Crystal, Symmetry, System, Method, Remark, Result
MgPdF₄, -, "(010) slab, ~13 Å thick ({110} of the parent tetragonal lattice)", HSE06 hybrid DFT, -, calculated band gap 0.00 eV
Ga2MnWO8, Cmmm, "(010) surface, 10.0 Å film", PBEsol+DMFT, -, calculated band gap 1.74 eV
VCr2Mn, F-43m, "(110) surface, 6.0 Å film", DFT (PBEsol), doubtful, magnetic moment 0.13 μB/atom
hexagonal Y₂Co₃Ge, "P6₃/mmc, no. 194", -, DFT (PBEsol), -, density of states within about 0.4 eV of the Fermi level 1.158 states/eV per atom; shear modulus (Hill average) 66.15 GPa; Young's modulus (Hill average) 171.2 GPa; elastic constant C11 249.7 GPa; elastic constant C12 75.68 GPa; elastic constant C13 90.41 GPa
monoclinic HfTiS₂Se₂, "Pm, no. 6", "isolated sheet, 1-layer slab", DFT (PBEsol), -, ionization potential 5.58 eV
W4Te3Se9, P1, -, rVV10, -, density of states within about 0.4 eV of the Fermi level 0.448 states/eV per atom; energy of mixing from WTe3 and WSe3 in the Cmcm structure 3.036 meV/atom
La2CuZn4Ga3, C222, "Li substituting for Zn (site 3 of 3), 1 in 12", AM05, doubtful: it includes the strain energy of another functional's geometry, substitution energy 0.63 eV
orthorhombic CdSnO₃, "Pnma, no. 62", "(100) surface plane, film 11.2 angstroms in thickness", MS0, -, ionization potential 6.48 eV